- Ag2InGa3 [R-3m]: r²SCAN volume-specific absorption cross-section σ$_{abs}$/V of a small sphere in H₂O (400–700 nm) 5.2 μm²/μm³, volume-specific absorption cross-section σ$_{abs}$/V of a small sphere in H₂O (700–1350 nm) 1.6 μm²/μm³
- monoclinic Al$_2$Sr$_3$Si$_4$ [C2/m]: r²SCAN volume-specific absorption cross-section σ$_{abs}$/V of a small sphere in H₂O (400–700 nm) 15 μm²/μm³, volume-specific absorption cross-section σ$_{abs}$/V of a small sphere in H₂O (700–1350 nm) 13 μm²/μm³